Simulation summary

atomic F adsorbed on GaN(0001), with three Cl for every four top Ga atoms, coverage 0.95 per nm², reacted: on 1 Ga, Cl came loose from the slab, and in the surface 5 Ga-Cl bonds opened and 3 Ga-Cl bonds formed / HSE06-D3//r²SCAN+rVV10 (remark: not checked against measurements; the slab has an unscreened polarization field; other products may be lower) / adsorption energy of the reacted state relative to the gas-phase molecule (negative if exothermic): -2.18 eV
SiHCl3 adsorbed on Si(100)-(2×1), with one F on each dimer atom, coverage 0.85 per nm², reacted: split into SiHFCl2 (with F from the surface, unbound) and Cl (on Si), 1 Si-Cl bond opened / RPBE-D3//r²SCAN+rVV10 (remark: not checked against measurements; other products may be lower) / adsorption energy of the reacted state relative to the gas-phase molecule (negative if exothermic): -0.55 eV
EtI adsorbed on bare β-Mo2N(001), coverage 0.69 per nm², reacted: split into C2H5 (on Mo) and I (on Mo), 1 I-C bond opened / r²SCAN+rVV10 (remark: this method missed its lab check; the surface is metastable, as it has a lower form; other products may be lower) / adsorption energy of the reacted state relative to the gas-phase molecule (negative if exothermic): -3.40 eV
(benzene)(1,3-cyclohexadiene)ruthenium adsorbed on bare RuO2(110), coverage 0.85 per nm², reacted: 1 of its C on 1 O, rearranged, and in the adsorbate 1 C-H bond opened and 1 Ru-H bond formed / rev-vdW-DF2 (remark: the same calculation in r2SCAN+rVV10 missed its lab check; other products may be lower) / adsorption energy of the reacted state relative to the gas-phase molecule (negative if exothermic): -1.60 eV
N2O adsorbed on bare Rh(111), coverage 1.01 per nm², reacted: split into N2 (on Rh) and O (on Rh), 1 N-O bond opened / r²SCAN+rVV10 (remark: this method missed its lab check; other products may be lower) / adsorption energy of the reacted state relative to the gas-phase molecule (negative if exothermic): -3.43 eV
SiHCl3 on am-Al2O3 with a surface OH concentration of 7.2×10¹⁴ cm⁻², coverage 0.90 per nm², reacted: split into SiOH2Cl2 (with OH from the surface, unbound) and Cl (on Al), 1 Si-Cl bond opened / HSE06-D3//r²SCAN+rVV10 (remark: not checked against measurements; one small patch, and a learned potential made the glass; the surface is metastable, as it has a lower form; other products may be lower) / adsorption energy of the reacted state relative to the gas-phase molecule (negative if exothermic): -1.55 eV
GaMe3 adsorbed on bare Ge(100), with buckled dimers (p(2×2)), coverage 0.78 per nm², reacted: split into GaC2H6 (on Ge) and CH3 (on Ge), 1 Ga-C bond opened / rev-vdW-DF2//r²SCAN+rVV10 (remark: the same calculation in r2SCAN+rVV10 missed its lab check; other products may be lower) / adsorption energy of the reacted state relative to the gas-phase molecule (negative if exothermic): -1.72 eV
hexafluoroacetylacetone (enol) adsorbed on bare AlN(10-10), coverage 1.08 per nm², reacted: split into C5H2O2F5 (on Al and N) and F (on Al), 1 O-H and 1 C-F bonds opened and 1 O-H bond formed / HSE06-D3//r²SCAN+rVV10 (remark: not checked against measurements; other products may be lower) / adsorption energy of the reacted state relative to the gas-phase molecule (negative if exothermic): -5.54 eV
NF3 adsorbed on bare Si0.5Ge0.5(100), with buckled dimers (p(2×2)), coverage 0.82 per nm², reacted: split into NF (on Ge and Si), F (on Si) and F (on Ge), 2 F-N bonds opened / HSE06-D3//r²SCAN+rVV10 (remark: the same calculation in r2SCAN+rVV10 missed its lab check; one random arrangement of the alloy; other products may be lower) / adsorption energy of the reacted state relative to the gas-phase molecule (negative if exothermic): -7.53 eV
Ta(NtBu)(NEt2)3 adsorbed on hydroxylated monoclinic HfO2(-111), with 2.3 terminal OH and 2.3 bridging OH per nm², coverage 0.57 per nm², reacted: TaC16H40N4 (with H from the surface, on O) / rev-vdW-DF2//r²SCAN+rVV10 (remark: not checked against measurements; other products may be lower) / adsorption energy of the reacted state relative to the gas-phase molecule (negative if exothermic): -1.45 eV
BH3 adsorbed on bare Ir(111), coverage 0.98 per nm², reacted: split into BH (on Ir) and 2 × H (on Ir), 2 B-H bonds opened / vdW-DF2 (remark: the same calculation in r2SCAN+rVV10 missed its lab check; counts from the monomer, though the vapour can be largely dimers; other products may be lower) / adsorption energy of the reacted state relative to the gas-phase molecule (negative if exothermic): -1.88 eV
thiophene adsorbed on bare Ru(0001), coverage 0.99 per nm², reacted: its S on 2 Ru, 1 of its C on 3 Ru, 3 of its C on 1 Ru, 1 of its H on 1 Ru, rearranged, and in the adsorbate 1 S-C bond opened / vdW-DF2 (remark: the same calculation in r2SCAN+rVV10 missed its lab check; other products may be lower) / adsorption energy of the reacted state relative to the gas-phase molecule (negative if exothermic): -2.07 eV